Computed values

DFT-PBEsol predicts that NbAu2Zn3 [P4/mmm] has an energy of formation of -0.17 eV/atom. MS-PBEl gives Ge₄TaZr₅ [No. 83] (remark: doubtful: it includes the strain energy of another functional's geometry) an energy of formation of -0.84 eV/atom.